Computed values

We ran r2SCAN+rVV10 on Ta3SiTe6 [Pnma] and found that its magnetic moment per atom is 0.00 μB/atom.
We ran r2SCAN on Na4W5S20 [P1] and found that its theoretical density is 3.84 g/cm3, its energy relative to the most stable decomposition products is 32 meV per atom and its cohesive energy of the solid is 4.29 eV/atom.
When HgCdP4 (mercury cadmium phosphide) [Pc, #7] is calculated with r2SCAN+rVV10, the average volume per atom is 23.0 Å³ per atom.
When Sc2ZrN2 [R-3m] is calculated with r2SCAN+rVV10, the magnetic moment per atom is 0.00 μB/atom.
When Sc2TaC2H2 [R-3m, #166] is calculated with r2SCAN, the theoretical density is 6.71 g/cm3, the energy relative to the most stable decomposition products is -39 meV per atom, the cohesive energy of the solid is 5.95 eV/atom and the Fermi-level density of states is 0.26 per eV per atom.
We ran r2SCAN on La3GeSe2 [Immm, #71] and found that its average volume per atom is 29.5 Å³ per atom.
When pyrochlore La2Ce2O7 is calculated with r2SCAN+rVV10, the magnetic moment per atom is 0.00 μB/atom.
When a H interstitial defect in intermetallic Ti4Co9Al3 [I4/mmm, #139] is calculated with r2SCAN, the binding energy of a single interstitial H atom is -0.08 eV, the ΔV_rel(H_i) is 0.2 Å^3, the ΔM_tot of the cell on adding one H atom is -2.63 μ_B and the net magnetic moment reduction caused by one added H atom is 2.63 μ_B.
We ran r2SCAN on CsC8Te [P-1, #2] and found that its average volume per atom is 20.2 Å³ per atom.
We ran r2SCAN on the (010) face of Cs15AgPd8I16Cl32 [Imm2, #44] and found that its E_surf is 0.25 J/m^2.
We ran r2SCAN on Nb2AuC (niobium gold carbide) [Cmcm, #63] and found that its magnetic moment per atom is 0.00 μB/atom.
We ran the study of adsorption in HSE06+D4 (starting from r2SCAN+rVV10's structures) on the (11-1) face of TaVO4 (tantalum vanadium oxide) [P2/c, #13] (slab: large) and found that its HSE06+D4 adsorption energy of hydrogen is -0.24 eV.
We ran r2SCAN on NaSiB3 [R-3m, #166] and found that its calculated VBM–CBM gap is 2.84 eV.
When the (010) face of ZnIn2SnN4 (zinc indium tin nitride) [Pmn21, #31] is calculated with the study of adsorption in HSE06+D4 (starting from r2SCAN+rVV10's structures), the HSE06+D4 adsorption energy of sulfur is -0.64 eV.
We ran r2SCAN on Cu23O12 (copper oxide) [P-3m1, #164] and found that its B0 is 101 GPa.
When Ni9AlSi2 (nickel aluminum silicide) [P-3m1, #164] is calculated with r2SCAN, the shear modulus is 116 GPa and the Young's modulus E is 297 GPa.
When V7S12 (vanadium sulfide) [C2/m, #12] is calculated with r2SCAN, the B0 is 37 GPa.
We ran r2SCAN on the (13-1) face of BePtBr6 (beryllium platinum bromide) [Cm, #8] and found that its E_surf is 0.09 J/m^2.
We ran r2SCAN on Ba4LaIn2HfO10 [P4/mmm, #123] and found that its magnetic moment per atom is 0.00 μB/atom.
We ran RPBE on the (111) face of intermetallic NiZn3 [Pm-3m, #221] (remark: relaxed again to a volume 8% larger than its try's) and found that its ΔE_H (RPBE) is 0.06 eV.
When K3BiO [P1] is calculated with r2SCAN, the magnetic moment per atom is 0.00 μB/atom.
When Hg3ScHf5N5 (mercury scandium hafnium nitride) [P3m1, #156] is calculated with r2SCAN, the theoretical density is 13.27 g/cm3, the energy relative to the most stable decomposition products is 35 meV per atom, the cohesive energy of the solid is 5.83 eV/atom and the Fermi-level density of states is 0.25 per eV per atom.
We ran r2SCAN+rVV10 on CaSnTe2 (calcium tin telluride) [Cmcm, #63] and found that its average volume per atom is 32.3 Å³ per atom.
We ran r2SCAN on TlMg5Cd2InTe8 [P21/m] and found that its average volume per atom is 34.6 Å³ per atom.